HSE06 hybrid DFT gives HfIn2Cl2Br4(001) (space group C2/m) (17.9 Å slab) an E_surf of 0.0 J m-2.